{"compound": "MgMoTeO6", "space_group": "P21212", "method": "r2SCAN+rVV10", "shear modulus G [GPa]": 37, "E-modulus [GPa]": 94}
{"compound": "GeSiO4", "space_group": "#65", "method": "hybrid DFT (HSE06)", "enthalpy of formation [eV/atom]": -2.20}
{"compound": "SrBiO2Br", "space_group": "#62", "method": "HSE06+D3", "net magnetization [μB per atom]": 0.00}
{"compound": "Cu2SiTe3", "space_group": "#136", "system": "(001) facet", "method": "DFT (r2SCAN)", "ionization energy [eV]": 4.66}